Simulation summary

crystal	symmetry	system	experiment	theory	remark	result
Li-Mg compound Li3Mg2	C2/m	(010) facet, 9.6 Å thick film	-	RPBE	-	computed band gap 0.0 eV
W-Mo compound W3Mo	R-3m	(0001) facet, 4.6 Å thick film	-	MACE-MPA-0 (machine-learned potential)	-	surface energy 3.7 J/m²
CuAu-type BiLi(110) surface	-	14.2 Å thick film	-	r2SCAN	-	density of states within about 0.2 eV of the Fermi level 0.397 states/eV per atom
Ni3Sn2Sb2	C2/m	-	-	PW91	-	density of states within about 0.2 eV of the Fermi level 0.479 states/eV per atom
CoNiGeSi	Pmn21	-	-	r²SCAN+rVV10	-	density of states within about 0.4 eV of the Fermi level 0.320 states/eV per atom
Suzuki-type Li6MgCl8	Fm-3m	neutral Cl vacancy (6-fold site), 30-atom cell	-	PBE	-	net spin moment of the cell 1.001 μB; largest spin moment on one atom 0.011 μB
Ag2ReTcO8	I-4	-	-	r2SCAN	doubtful	hole mass (harmonic mean over directions) 2.225 m_e
Ga2GeSb2Te7	P3m1	Ti substitutional on Ga (site 1 of 2), site fraction 1/8	-	rVV10	-	lattice constant a 4.266 Å; lattice constant c 23.51 Å; mean distance from the doped site to its 6 nearest neighbours 2.840 Å; change in volume per atom 0.400 %
indium aluminum oxide (InAl3O6)	R3	Ge substitutional on Al (site 1 of 3), site fraction 1/12	-	PBE	-	computed widest gap near the Fermi level 3.310 eV; computed gap between filled and empty levels 0.000 eV
SnSi5C6	P3m1	-	-	LDA	-	computed widest gap near the Fermi level 0.858 eV; computed gap between filled and empty levels 0.858 eV
ZnWO4	P2/c	Ta substituting for W, 1 in 4	-	PBE	-	lattice constant a 4.732 Å; lattice constant b 5.824 Å; lattice constant c 5.004 Å; mean distance from the doped site to its 6 nearest neighbours 2.023 Å; change in volume per atom 0.454 %
CuSO4	Cmcm	-	CuSO4 (Pnma): ordered moment = 0.83 μB (for Cu, 4.2 K)	PBE	-	largest spin moment on one atom 0.803 μB